Simulation summary

- Ga<sub>2</sub>O<sub>3</sub> in the amorphous phase, O atom (bonded to 3 Ga; to 4 Ga without the defect; 3.02 Å from the defect) at interstitial H (charge -1; as a hydroxyl; nearest metals Ga at 2.6 Å, Ga at 2.6 Å, Ga at 2.8 Å, Ga at 2.8 Å and Ga at 2.9 Å): LAK on r²SCAN geometries (remark: such values missed their lab check; a learned potential made the glass; metals trap two of the electrons, and in HSE06 such forms are almost never as stable as charge +1) NQCC C_Q for ¹⁷O -3.27 MHz
- amorphous oxide with a metal composition of In:Ga:Zn = 1:3:2, O atom (bonded to 2 Ga and 1 Zn; 2.94 Å from the defect) at an O vacancy (charge +2; the missing O was bonded to 1 In, 1 Ga and 2 Zn; nearest metals In at 2.4 Å, Zn at 2.5 Å, Zn at 2.8 Å, Ga at 3.0 Å and Ga at 3.3 Å): r²SCAN (remark: such values missed their lab check; a learned potential made the glass) NQCC C_Q for ¹⁷O -5.27 MHz, EFG asymmetry parameter η 0.74
- amorphous indium zinc oxide with an atomic In:Zn ratio of 5:1, O atom (bonded to 2 In and 2 Zn at 1.98 to 2.17 Å), melt-quench model no. 1, without defects: r²SCAN with semicore states (remark: such values missed their lab check; a learned potential made the glass) NQCC C_Q for ¹⁷O -2.25 MHz
- In<sub>2</sub>O<sub>3</sub> in the amorphous phase, O atom (bonded to 4 In; 3.15 Å from the defect) at an O vacancy (charge +2; the missing O was bonded to 3 In; nearest metals In at 2.1 Å, In at 2.5 Å, In at 3.3 Å, In at 3.4 Å and In at 3.5 Å): LAK on r²SCAN geometries (remark: such values missed their lab check; a learned potential made the glass; includes a lasting rearrangement of the glass) NQCC C_Q for ¹⁷O 2.88 MHz
- InGaZnO<sub>4</sub> in the amorphous phase, O atom (bonded to 1 In, 1 Ga and 2 Zn; 3.12 Å from the defect) at an O vacancy (charge +2; the missing O was bonded to 1 In and 2 Ga; nearest metals Ga at 1.9 Å, Ga at 2.2 Å, In at 2.3 Å, Zn at 2.8 Å and Zn at 2.9 Å): r²SCAN (remark: such values missed their lab check; a learned potential made the glass) NQCC C_Q for ¹⁷O -2.51 MHz, EFG asymmetry parameter η 0.40
- amorphous indium gallium oxide with an atomic In:Ga ratio of 1:5, O atom (bonded to 1 In and 2 Ga; 3.98 Å from the defect) at an O vacancy (charge 0; the missing O was bonded to 1 In and 3 Ga; nearest metals Ga at 1.3 Å, In at 2.2 Å, Ga at 2.4 Å, Ga at 3.0 Å and In at 3.5 Å): LAK on r²SCAN geometries (remark: such values missed their lab check; a learned potential made the glass) NQCC C_Q for ¹⁷O 5.10 MHz
- amorphous oxide with a metal composition of In:Ga:Zn = 2:2:1, O atom (bonded to 2 In and 1 Ga; 3.36 Å from the defect) at interstitial H (charge +1; as a hydroxyl; nearest metals In at 2.3 Å, Ga at 2.6 Å, In at 2.6 Å, In at 2.7 Å and Ga at 2.9 Å): r²SCAN (remark: such values missed their lab check; a learned potential made the glass) NQCC C_Q for ¹⁷O 5.35 MHz, EFG asymmetry parameter η 0.10
- amorphous indium gallium oxide with an atomic In:Ga ratio of 3:1, O atom (bonded to 4 In at 2.11 to 2.45 Å), melt-quench model no. 2, without defects: r²SCAN with semicore states (remark: such values missed their lab check; a learned potential made the glass) NQCC C_Q for ¹⁷O 2.53 MHz
- amorphous In-Ga-Zn oxide (In:Ga:Zn = 1:2:1), O atom (bonded to 2 In and 1 Ga at 1.91 to 2.10 Å), defect-free, quenched sample 2: HSE06 on r²SCAN geometries (remark: such values missed their lab check; a learned potential made the glass) NQCC C_Q for ¹⁷O 5.18 MHz
- amorphous In-Ga-Zn oxide (In:Ga:Zn = 2:1:1), O atom (bonded to 2 In, 1 Ga and 1 Zn; 3.46 Å from the defect) at an O vacancy (charge +2; the missing O was bonded to 1 In and 2 Ga; nearest metals In at 2.1 Å, Ga at 2.6 Å, Ga at 2.7 Å, Zn at 3.2 Å and In at 3.3 Å): LAK on r²SCAN geometries (remark: such values missed their lab check; a learned potential made the glass) NQCC C_Q for ¹⁷O -2.39 MHz
- amorphous oxide with a metal composition of In:Ga:Zn = 4:1:1, O atom (bonded to 3 In; 3.81 Å from the defect) at interstitial H (charge +1; as a hydroxyl; nearest metals In at 2.4 Å, In at 2.8 Å, In at 2.8 Å, In at 2.9 Å and Ga at 3.0 Å): LAK on r²SCAN geometries (remark: such values missed their lab check; a learned potential made the glass) NQCC C_Q for ¹⁷O 4.96 MHz
- amorphous oxide with a metal composition of In:Ga:Zn = 4:2:3, O atom (bonded to 3 In and 1 Zn; 3.49 Å from the defect) at interstitial H (charge +1; as a hydroxyl; nearest metals Zn at 2.4 Å, In at 2.4 Å, In at 2.7 Å, In at 2.8 Å and In at 3.0 Å): LAK on r²SCAN geometries (remark: such values missed their lab check; a learned potential made the glass) NQCC C_Q for ¹⁷O 3.05 MHz
- amorphous oxide with a metal composition of In:Ga:Zn = 2:1:2, O atom (bonded to 3 In and 1 Zn; 3.25 Å from the defect) at interstitial H (charge +1; as a hydroxyl; nearest metals In at 2.6 Å, In at 2.7 Å, Zn at 2.7 Å, Zn at 2.8 Å and Zn at 3.0 Å): r²SCAN (remark: such values missed their lab check; a learned potential made the glass) NQCC C_Q for ¹⁷O 3.05 MHz, EFG asymmetry parameter η 0.28
- amorphous oxide with a metal composition of In:Ga:Zn = 5:1:3, O atom (of a hydroxyl; neighbours Zn at 2.03 Å (which has 4 O), Zn at 2.08 Å (4 O), In at 2.28 Å (6 O); H at 0.996 Å; 1.0 Å from the defect) at interstitial H (charge +1; as a hydroxyl; nearest metals Zn at 2.3 Å, Zn at 2.6 Å, In at 2.6 Å, In at 2.6 Å and Ga at 2.8 Å): LAK on r²SCAN geometries (remark: such values missed their lab check; a learned potential made the glass) NQCC C_Q for ¹⁷O -4.54 MHz, EFG asymmetry parameter η 0.32
- amorphous oxide with a metal composition of In:Ga:Zn = 3:1:1, O atom (bonded to 3 In; 2.47 Å from the defect) at an O vacancy holding two H (charge +2; as one H on metal and a hydroxyl; the missing O was bonded to 3 In; nearest metals In at 1.8 Å, In at 2.5 Å, In at 2.7 Å, Zn at 3.3 Å and In at 3.5 Å): r²SCAN (remark: such values missed their lab check; a learned potential made the glass) NQCC C_Q for ¹⁷O 4.84 MHz, EFG asymmetry parameter η 0.54
- amorphous oxide with a metal composition of In:Ga:Zn = 2:1:3, O atom (bonded to 3 In and 1 Zn; 2.80 Å from the defect) at an O vacancy holding one H (charge +1; as H on metal; the missing O was bonded to 2 In and 1 Zn; nearest metals Zn at 1.8 Å, In at 2.0 Å, In at 2.3 Å, In at 3.3 Å and Zn at 3.5 Å): LAK on r²SCAN geometries (remark: such values missed their lab check; a learned potential made the glass) NQCC C_Q for ¹⁷O 1.67 MHz